Computed values

- (101)-oriented tetragonal Fe₃B₂ surface in P4/mbm, slab thickness = 6.3 Å: HSE06 theoretical electronic band gap 0.0 eV
- WCu4 in Pm, neutral O interstitial, 30-atom cell, Cu-rich: vdW-DF-cx (remark: doubtful: it includes the strain energy of another functional's geometry) defect formation energy -2.4 eV